Co4Al3SiGe4 (I-42m) by LAK (remark: doubtful: it includes the strain energy of another functional's geometry) → mixing energy relative to CoSiGe and CoAlGe in the P4/nmm structure -3.708 meV atom⁻¹
Co2AlSiGe2 (P-4m2) by DFT-LDA (remark: doubtful: it includes the strain energy of another functional's geometry) → mixing energy relative to CoSiGe and CoAlGe in the P4/nmm structure -7.217 meV atom⁻¹